{"compound": "Au(001)/P4mm-BaTiO₃(001)/Au(001) junction in short circuit", "system": "17 cation planes thick, ending in TiO2, fcc Au strained to fit the film, abrupt single-domain model", "method": "TASK on r2SCAN+rVV10 geometries", "remark": "the same calculation in r2SCAN+rVV10 missed its lab check; sensitive to the k-mesh; carriers spilled into the film in r2SCAN+rVV10, so barriers and fields reflect a pinned band edge, not the interface; includes any change in the interface's bonding", "n-type SBH difference between polarization states (away from minus toward the electrode) [eV]": 0.22}
{"compound": "[Ni(H₂O)₆]²⁺ + SO₄²⁻ = [Ni(SO₄)(H₂O)₅] + H₂O (aqueous)", "system": "ligand, in any protonation state: sulfate", "method": "ωB97M-V/C-PCM//B3LYP-D4 with no outer waters", "remark": "the same calculation in ωB97M-V/SMD missed its lab check", "log₁₀ K_bind (25 °C)": 17.3}
{"compound": "[Au(OH)₃(H₂O)] = [Au(OH)₄]⁻ + H⁺ in aqueous solution", "method": "r2SCAN-D4/SMD//B3LYP-D4 with 12 explicit outer waters", "remark": "the same calculation in ωB97M-V/SMD missed its lab check; the method's mean absolute error on like measurements is 2.6 log units", "dissociation constant (pKa, 25 °C)": 2.6}
{"compound": "RuH(PF₂)(PF₃)(a) → RuH(PF₂)(a) + PF₃(a) on the ruthenium (0001) surface", "method": "harmonic transition-state theory on r2SCAN+rVV10//rev-vdW-DF2", "remark": "the same calculation in rev-vdW-DF2 missed its lab check on barriers; an earlier saddle may be higher", "log10 of the forward rate constant in s⁻¹ at 200 °C": 8.9, "log10 of the forward rate constant in s⁻¹ at 300 °C": 9.6, "log10 of the forward rate constant in s⁻¹ at 400 °C": 10.1, "log₁₀(k_−1/s⁻¹), reverse step, per site with θ = 1 for each reacting adsorbate, T = 300 °C": 7.2}